When LaO2 in C2/m is calculated with DFT-r2SCAN, the shortest La nearest-neighbor distance is 2.404 Å.